DFT results

* (NH4)3NaSn4F12 (P1): DFT (r2SCAN) rigidity modulus 8 GPa, Young modulus 21 GPa
* La6IrO12 (R-3): DFT (r2SCAN) rigidity modulus 52 GPa, Young modulus 138 GPa
* Ba3Y2O6 (Cmce): DFT (r2SCAN) rigidity modulus 29 GPa, Young modulus 76 GPa
* ordered ZnSn0.5Ge0.5As2 (I-4): DFT (r2SCAN) rigidity modulus 39 GPa, Young modulus 98 GPa